DFT results

At the transition-state theory on r2SCAN+rVV10 level, MoCl5 adsorbed on a full inhibitor layer of 3-hexyne (bound by hexyne + H* → C6H11*; 2.7 per nm²), less one molecule per cell, on amorphous TiO2 with 4.1 OH per nm² (1.46 nm² cell) (remark: not checked against measurements; one patch of a glass that a learned potential made; with estimated vibrations) shows an activation energy of non-dissociative desorption at 400 °C (Arrhenius) of 1.44 eV, a log10 of the pre-exponential for desorption of the adsorbed molecule without reaction, in s⁻¹, at 400 °C of 17.1, a log10 of the molecular desorption rate constant in s⁻¹ at 250 °C of 3.1, a log10 of the molecular desorption rate constant in s⁻¹ at 400 °C of 6.3 and a log10 of the molecular desorption rate constant in s⁻¹ at 550 °C of 8.2.

According to B2GP-PLYP-D3(BJ)//ωB97X-D3(BJ), the gas-phase dissociative ionization e⁻ + iPrCp → C8H10⁺ (SMILES CC(C)C1=CC=C[C]1) (rearranged) + H + 2 e⁻ (parent molecule: isopropylcyclopentadienyl radical) (remark: not checked against measurements) has a thermodynamic threshold energy at 0 K of 11.95 eV.

According to r2SCAN+rVV10, a free-standing (111) slab of polar orthorhombic (Pca21) Hf0.5Zr0.5O2 with 5 cation layers (c is the polar axis, cation planes alternate between Hf and Zr, in-plane strain +1.5% (biaxial), nothing adsorbed) (remark: not checked against measurements) has a mean cation–O bond length for 2-coordinate O on the positively polarized surface of 2.03 angstrom, a mean QTAIM charge of O with 2 nearest-neighbour cations at the polarisation's positive face of -1.29 e, a mean cation–O bond length for 3-coordinate O on the positively polarized surface of 2.15 angstrom, a mean QTAIM charge of O with 3 nearest-neighbour cations at the polarisation's positive face of -1.34 e, a mean cation–O bond length for 4-coordinate O on the positively polarized surface of 2.19 angstrom and a mean QTAIM charge of O with 4 nearest-neighbour cations at the polarisation's positive face of -1.35 e.

According to r2SCAN+rVV10, the reaction Si-N + H2S → Si-SH + H-N of one molecule with one Si-N bond in Si44N62H26 model of a-SiN:H with 20% hydrogen content (one representative scissile bond of 1.77 Å making angles of 106° and 126° at N, first shells: 1 H and 3 N around the attacked Si, 3 Si around the leaving N) (remark: the glass is a bond-switching model) has a ZPE correction to the energy of the unreacted molecule next to the bond (relative to the free gas and bare glass) of 0.15 eV.

According to r2SCAN + harmonic transition-state theory, Cl_{i} diffusion in AlRu in Pm-3m, cubic (remark: not checked against measurements; the small cell strains the saddle, raising its energy; most of the impurity would be trapped at vacancies, so a measured diffusivity would be lower) has a log10 of the diffusion coefficient in m²/s at 100 °C of -25.6, a log10 of the diffusion coefficient in m²/s at 400 °C of -17.0, a log10 of the diffusion coefficient in m²/s at 800 °C of -13.0, an apparent activation energy of the diffusion coefficient at 400 °C of 1.43 eV and a common logarithm of the diffusion frequency factor D₀ in m²/s at 400 °C of -6.3.

At the rev-vdW-DF2//r2SCAN+rVV10 level, the reaction [C4H9O3P]H* + Hf(NMe2)4 → [C4H9O3P]Hf(NMe2)3* + HNMe2 (Hf(NMe2)4 = tetrakis(dimethylamido)hafnium) at a full inhibitor layer of butylphosphonic acid (bound by BuPO3H2 + OH* → PC4H10O3* + H2O; 5.4 per nm²) on amorphous Al2O3 with 7.2 OH per nm² (1.11 nm² cell) (remark: not checked against measurements; a chelated product may be lower; a product has no bond to the surface, and might desorb; one patch of a glass that a learned potential made; other bonds change too; the reference layer relaxed to a lower form; the slab has a lower form) shows a ΔE, separated reactants → adsorbed products of -0.81 eV and an overall reaction energy, separated reactants to separated products of -0.21 eV.

According to r2SCAN on HSE06 geometries, Ti on Hf's site next to interstitial H in monoclinic HfO2 in P21/c (charge 0, spin 1/2, about C1 symmetry, nucleus: Hf with 7 O at 2.06 to 2.25 Å, 3.32 Å from the atom with the most spin) (remark: hardly checked against measurements for such a metal; the isotropic part lacks core polarization) has an isotropic hyperfine coupling constant of ¹⁷⁷Hf of 9.74 MHz and a dipolar ¹⁷⁷Hf hyperfine coupling constant T (A∥ = a_iso + 2T) of -0.24 MHz.

According to transition-state theory on ωB97M-V//r2SCAN+rVV10, the reaction Si-H* + aniline → Si-NHPh* + H2 on (0001) surface of β-Si3N4 bearing 6.0 Si-H bonds and 6.0 NH groups per square nanometer (surface cell area 1.50 nm², p = 10 Pa) (remark: r2SCAN+rVV10 missed its lab check on sticking probabilities) has a kB T² d ln k/dT for the reaction from the adsorbed state at 250 °C of 2.37 eV, a common logarithm of the forward reaction rate coefficient (per second, from the adsorbed state) at 250 °C of -10.7, a log10 of the reverse rate constant in s⁻¹ at 250 °C of -14.2 and a log10 of the fraction of impinging molecules that react at 250 °C of -21.9.

At the RPBE + defect scattering theory level, a Cl atom occupying an Al lattice site in ZrAl3 in I4/mmm, tetragonal (Al 4c site, D0_23 structure) (remark: not checked against measurements) shows a Tr(Δρ0)/(3c) (c → 0) of 34.2 μΩ cm per at.%.

According to r2SCAN, an interstitial O atom in CoSi in P213, cubic (lowest-energy site, O coordinated by 2 Si and 2 Co, relative to gas-phase O2) (remark: not checked against measurements) has an energy of solution ΔE_sol (ZPE not included) of 1.23 eV and a solution energy E_sol including zero-point energy of 1.29 eV.

At the r2SCAN level, Al substituting for Cu at the metastable form of the coincidence interface of Al-terminated θ-CuAl2(001) with Ta-terminated WC-type TaN(0001) (most stable site, one antisite atom per 1.08 nm², matched at 3:15 surface cells, rotated by 15°, TaN strained by 0.1% and -3.7%) (remark: an idealized interface, with no sites tried inside the TaN; the clean interface may be only metastable) shows a shortest Al-Cu bond length at the antisite atom of 2.34 angstrom, a distance from the Al antisite atom to the nearest other Al atom of 2.70 angstrom, a shortest Al-Ta bond length at the antisite atom of 2.70 angstrom and an atomic volume of the Al antisite from Voronoi tessellation of 16.0 Å3.

At the ωB97M-V/C-PCM//B3LYP-D4 with no outer waters and a literature proton hydration energy level, the reaction [GeCl(OH)3] + H2O ⇌ [GeCl(OH)4]⁻ + H⁺ in aqueous solution (remark: the same calculation in ωB97M-V/SMD missed its lab check) shows a pK_a at 25 °C of 0.8.

At the transition-state theory on r2SCAN+rVV10 level, a single Pd adatom on one layer of pseudomorphic Pd on Ru(0001) (remark: not checked against measurements; the added element's arrangement is assumed) shows a single-path hopping rate in the most favourable direction at 25 °C of 5e+10 s⁻¹.

At the HSE06 on r2SCAN geometries level, an In atom (bonded to 6 O at 2.11 to 2.25 Å) in a-InGaZnO (In:Ga:Zn = 3:1:1) (melt-quench model no. 3, without defects) (remark: such values missed their lab check, which had only other elements; a learned potential made the glass) shows a ¹¹⁵In quadrupolar coupling constant C_Q of -89 MHz.

According to ωB97M-V/SMD//B3LYP-D4, the third intermediate in the aqueous cleavage of the Si-Sn bond of SiH2(OH)-SnH3 (a cluster model of SiGeSn) by HF2⁻ (3 further explicit waters, etchant at 1 mol/L, direct path with no adduct; at this point: with the bond broken and a new group on the center) has an IAO charge on the central Si atom of 1.46 e and an IAO charge q(Sn) of the leaving atom of -0.19 e.

At the ωB97M-V/SMD//B3LYP-D4 level, aqueous-phase Ga(OH)2(H2O)-SbH2 (starting structure, before any attack on the bond at the dash) shows a Wiberg bond index of the Ga–Sb bond to the leaving group of 0.97, an IAO charge on the central Ga atom of 1.00 e, an IAO charge q(Sb) of the leaving atom of 0.12 e, a HOMO level of -8.536 eV and an E_LUMO (possibly a diffuse state) of 0.557 eV.

At the LAK level, face-centered cubic Li (remark: not checked against measurements) shows an areal ballistic conductance for transport normal to the (001) plane of 0.746 ×10¹⁵ S/m², an areal ballistic conductance for transport normal to the (110) plane of 0.796 ×10¹⁵ S/m², an areal ballistic conductance for transport normal to the (111) plane of 0.782 ×10¹⁵ S/m² and a ⟨G/A⟩ in the ballistic limit, averaged over all plane normals of 0.778 ×10¹⁵ S/m².

According to PBEsol + Boltzmann transport with a constant relaxation time, Li2ZnSi in P63/mmc (r2SCAN structure) (remark: the same calculation in r2SCAN missed its lab check on Hall coefficients for a constant mean free path; so anisotropic that a polycrystal's value can lie far from the mean) has an initial slope dρ_H/dB of the ordinary Hall resistivity for B ∥ a at 295 K (negative if electron-like) of -18.9 ×10⁻¹⁰ m³/C, an ordinary weak-field Hall coefficient at 295 K with the field along the c axis (negative for electron-like carriers) of 13.9 ×10⁻¹⁰ m³/C and a directionally averaged low-field Hall coefficient R0 at T = 295 K of -8.00 ×10⁻¹⁰ m³/C.

According to B2GP-PLYP-D3(BJ)//ωB97X-D3(BJ), gaseous NiO (name: nickel monoxide) (remark: not checked against measurements; the double hybrid and the other functionals disagree; spin-contaminated) has an ionisation energy (vertical) of 8.37 eV.

At the r2SCAN+rVV10 level, the reaction RuO4 → RuO3* + O* at a full inhibitor layer of pyrrole (bound by pyrrole → C4H4N* + ½ H2; 4.0 per nm²), less one molecule per cell, on Cu(111) (clean surface) (in-plane cell area 1.48 nm²) shows a transition-state Ru–O distance (reacting atoms) of 2.86 angstrom, a transition-state Ru–Cu distance (reacting atoms) of 3.12 angstrom and a transition-state O–Cu distance (reacting atoms) of 1.87 angstrom.

At the r2SCAN level, one O atom captured by the Al monovacancy in AlMo3 in Pm-3n, cubic (O coordinated by 4 Mo) (remark: rough, from a coarse k-mesh) shows a relaxation volume ΔV_rel of -0.7 Å3.

According to PBEsol, perovskite SrTiO3 with 7 Ca for Sr in 8 formula units (one quasi-random cell, stress-free, space group Pm, pseudocubic axes a ≤ b ≤ c, single domain at 0 K and fixed strain) (remark: the same calculation in r2SCAN+rVV10 missed its lab check; a very soft mode makes the permittivity uncertain along one axis; functionals disagree over twofold along one direction; functionals disagree on how polar it is; the cell is polar, so this may be a frozen ferroelectric's response; omits the quantum motion that keeps real SrTiO3 non-polar) has a ⟨εs⟩ of 530, a static κ along the a axis of 520, a static relative permittivity along the b axis of 720 and a static dielectric constant along c of 359.

At the PBEsol level, wurtzite GaN with Nd on 8.33% of the cation sites (stress-free, one quasi-random Ga44Nd4N48 cell, single domain) (remark: the same calculation in r2SCAN+rVV10 missed its lab check) shows a piezo coefficient d33 of 4.5 pm/V, a piezo coefficient d31 of -2.2 pm/V, a piezo coefficient d15 of -4.0 pm/V and a thin-film piezoelectric coefficient d33,f along c, substrate-clamped of 3.07 pm/V.

At the r2SCAN+rVV10 level, the short-circuited Ru/wz-AlN/Ru heterostructure with all layers (0001)-oriented (6 cation planes thick, hcp Ru strained to fit the film, abrupt single-domain model, planes counted from the interface that the polarization points away from) (remark: not checked against measurements) shows a cation ⟨q_Bader⟩ in cation layer 1 of 2.39 e, a cation ⟨q_Bader⟩ in cation layer 2 of 2.40 e, a cation ⟨q_Bader⟩ in cation layer 3 of 2.40 e, a cation ⟨q_Bader⟩ in cation layer 4 of 2.40 e, a cation ⟨q_Bader⟩ in cation layer 5 of 2.40 e and a cation ⟨q_Bader⟩ in cation layer 6 of 2.28 e.